Computed values

HfPtCd (P21/m)
functional: DFT-r2SCAN
length of lattice vector a: 4.749 angstrom
length of lattice vector b: 5.688 angstrom
c: 4.752 angstrom
volumetric mass density: 14.53 g/cc
mean distance to the closest neighbouring atom: 2.775 angstrom
average distance d_avg from Cd to the 12 nearest atoms: 3.047 angstrom

rhombohedral Sc3InS6 (No. 146), As replacing S (site 2 of 2), doped with 16.7% arsenic
functional: DFT-HSE06
length of lattice vector a: 6.616 angstrom
c: 17.63 angstrom
mean dopant–neighbour distance over the 4 closest atoms: 2.780 angstrom
lattice volume change on a per-atom basis: 4.212 %

Mg3TaPd4 (P4/mmm), Hf substituting for Ta, 1 in 4
functional: DFT-r2SCAN
length of lattice vector a: 2.977 angstrom
c: 14.29 angstrom
mean dopant–neighbour distance over the 12 closest atoms: 2.884 angstrom
lattice volume change on a per-atom basis: 0.649 %

orthorhombic Ca2Ir4InGe3 (No. 21), Pt replacing Ir (site 1 of 3), substituted fraction x = 1/12
functional: DFT-r2SCAN
length of lattice vector a: 5.924 angstrom
length of lattice vector b: 5.925 angstrom
c: 10.66 angstrom
mean dopant–neighbour distance over the 4 closest atoms: 2.534 angstrom
lattice volume change on a per-atom basis: 0.169 %

Co2AuSn4 (R-3m), Ni substituting for Co, 1 in 8
functional: DFT-r2SCAN
length of lattice vector a: 4.170 angstrom
c: 26.99 angstrom
mean dopant–neighbour distance over the 8 closest atoms: 2.652 angstrom
lattice volume change on a per-atom basis: 0.214 %

cubic Ag3ZnIn8 (No. 221)
functional: DFT-r2SCAN
length of lattice vector a: 6.578 angstrom
volumetric mass density: 7.628 g/cc
mean distance to the closest neighbouring atom: 2.833 angstrom
minimum interatomic distance: 2.825 angstrom

β′-MoO3 (No. 14), Se replacing Mo (site 2 of 2), substituted fraction x = 1/8
functional: DFT-r2SCAN
length of lattice vector a: 7.065 angstrom
length of lattice vector b: 7.638 angstrom
c: 10.39 angstrom
mean dopant–neighbour distance over the 4 closest atoms: 1.674 angstrom
lattice volume change on a per-atom basis: -0.773 %

tetragonal Zr3Ge (No. 82)
functional: DFT-r2SCAN
length of lattice vector a: 11.13 angstrom
c: 5.468 angstrom